Computed values

We ran transition-state theory on HSE06-D3(BJ)//r2SCAN+rVV10 on the reaction [C4H9S]* + Ru(tmm)(CO)3 → [C4H9S]Ru(tmm)(CO)2* + CO (Ru(tmm)(CO)3 = tricarbonyl(trimethylenemethane)ruthenium) at a full inhibitor layer of butanethiol (bound by BuSH + OH* → C4H9S* + H2O; 5.2 per nm²), less one molecule per cell, on amorphous InGaZnO4 with 6.9 OH per nm² (1.16 nm² cell, gas at 10 Pa) (remark: not checked against measurements; an unconfirmed saddle; one patch of a glass that a learned potential made; the slab has a lower form; with estimated vibrations) and found that its Arrhenius activation energy E_a with the adsorbed state as initial state, T = 250 °C is 2.30 eV, its lg(k/s⁻¹) for the reaction starting from the adsorbed state, 250 °C is -9.3, its lg(k_rev/s⁻¹), T = 250 °C is 9.2 and its log10 of the reaction probability at 250 °C is -23.2.
We ran transition-state theory on rev-vdW-DF2//r2SCAN+rVV10 on the reaction [C6H6N]* + W(CO)6 → [C6H6N]W(CO)5* + CO at a full inhibitor layer of aniline (bound by aniline + OH* → C6H6N* + H2O; 4.5 per nm²), less one molecule per cell, on amorphous Al2O3 with 7.2 OH per nm² (1.11 nm² cell, gas at 10 Pa) (remark: not checked against measurements; one patch of a glass that a learned potential made; the slab has a lower form; with estimated vibrations) and found that its Arrhenius activation energy E_a with the adsorbed state as initial state, T = 250 °C is 2.02 eV, its lg(k/s⁻¹) for the reaction starting from the adsorbed state, 250 °C is -7.3, its lg(k_rev/s⁻¹), T = 250 °C is 4.8 and its log10 of the reaction probability at 250 °C is -20.9.
When the reaction Mo(cht)(CO)3 → Mo(cht)(CO)3* (between the inhibitors; Mo(cht)(CO)3 = tricarbonyl(cycloheptatriene)molybdenum) at a full inhibitor layer of (dimethylamino)trimethylsilane (bound by SiMe3(NMe2) → SiC5H14N* + ½ H2; 2.0 per nm²) on Mo(110) (clean surface) (supercell area 1.54 nm², p_gas = 10 Pa) is calculated with transition-state theory on rev-vdW-DF2//r2SCAN+rVV10 (remark: not checked against measurements; from a constrained structure, not a true saddle; the inhibitors move aside, over an unknown barrier; the top may be a constrained point on the way into the layer; with estimated vibrations), the Arrhenius activation energy E_a with the adsorbed state as initial state, T = 250 °C is 0.44 eV, the lg(k/s⁻¹) for the reaction starting from the adsorbed state, 250 °C is 5.8, the lg(k_rev/s⁻¹), T = 250 °C is -27.7 and the log10 of the reaction probability at 250 °C is -8.4.
When the reaction OH* + EtOH → OEt* + H2O (EtOH = ethanol) on β-Si3N4(0001) slab carrying 6.0 OH and 6.0 NH surface groups per nm² (supercell area 1.50 nm², p_gas = 10 Pa) is calculated with transition-state theory on rev-vdW-DF2//r2SCAN+rVV10 (remark: this method missed its lab check on sticking probabilities; the slab has a lower form), the Arrhenius activation energy E_a with the adsorbed state as initial state, T = 250 °C is 2.00 eV, the lg(k/s⁻¹) for the reaction starting from the adsorbed state, 250 °C is -7.3, the lg(k_rev/s⁻¹), T = 250 °C is -4.8 and the log10 of the reaction probability at 250 °C is -18.0.